{"formula": "Al₁₁Re₄", "sg": "#2", "case": "Ge atom occupying an Al lattice site (site 2 of 6), 9.09% Ge", "xc": "LDA", "near-Fermi-level density of states (DOS, window half-width ≈ 0.4 eV) [states/eV per atom]": 0.134}
{"formula": "Cr3Si-type Nb₃Si", "case": "Mo atom occupying a Si lattice site, 1 in 8", "xc": "r2SCAN", "near-Fermi-level density of states (DOS, window half-width ≈ 0.4 eV) [states/eV per atom]": 0.884}
{"formula": "Sn₈IrCa₂", "sg": "#123", "xc": "HISS", "near-Fermi-level density of states (DOS, window half-width ≈ 0.4 eV) [states/eV per atom]": 0.297}
{"formula": "fluorite-type Sn₂Pt", "case": "Lu atom occupying a Pt lattice site, 1 in 8", "xc": "HSEsol", "near-Fermi-level density of states (DOS, window half-width ≈ 0.4 eV) [states/eV per atom]": 0.323}
{"formula": "Ti₁₃Si₃", "sg": "#25", "xc": "r2SCAN", "near-Fermi-level density of states (DOS, window half-width ≈ 0.4 eV) [states/eV per atom]": 0.961}
{"formula": "AlCo₃Ti₂", "sg": "#65", "xc": "vdW-DF-C09", "near-Fermi-level density of states (DOS, window half-width ≈ 0.4 eV) [states/eV per atom]": 0.873, "spin polarization P close to the Fermi level [%]": 11.06, "highest spin moment of any atom [μ_B]": 0.528}
{"formula": "WV₃Ta₂", "sg": "#166", "case": "neutral Ta-on-W antisite, 24-atom cell", "xc": "HSE06", "near-Fermi-level density of states (DOS, window half-width ≈ 0.4 eV) [states/eV per atom]": 0.640}
{"formula": "Ba2Pd3Ga4Sn", "sg": "C222", "case": "La substituting for Ba, 1 in 6", "xc": "OFR2", "near-Fermi-level density of states (DOS, window half-width ≈ 0.4 eV) [states/eV per atom]": 0.535}
{"formula": "CoRuY₂Si₂", "sg": "#115", "case": "neutral H interstitial, 24-atom cell", "xc": "r2SCAN+rVV10", "near-Fermi-level density of states (DOS, window half-width ≈ 0.4 eV) [states/eV per atom]": 0.487}
{"formula": "W₃NbS₅Te₃", "sg": "#156", "case": "As atom occupying a S lattice site (site 3 of 5), 1 in 15", "xc": "r2SCAN+D3(BJ)-ATM+SOC", "remark": "doubtful", "near-Fermi-level density of states (DOS, window half-width ≈ 0.4 eV) [states/eV per atom]": 0.382}
{"formula": "Sn₃Si₃CGe₅", "sg": "#8", "case": "As atom occupying a Ge lattice site (site 1 of 5), 1 in 15", "xc": "PBEsol", "near-Fermi-level density of states (DOS, window half-width ≈ 0.4 eV) [states/eV per atom]": 0.156}
{"formula": "GaAg₂S₃", "sg": "#9", "case": "Se atom occupying a S lattice site (site 3 of 3), 1 in 24", "xc": "HSE06", "near-Fermi-level density of states (DOS, window half-width ≈ 0.4 eV) [states/eV per atom]": 0.429}